Calculated properties

ordered Cd$_{0.5}$Hg$_{0.25}$Zn$_{0.25}$S (P3m1, #156), P3m1 order with 40% unlike pairs | revPBE (remark: doubtful: it includes the strain energy of another functional's geometry) | energy relative to the P3m1 order with 20% unlike pairs 0.957 meV/atom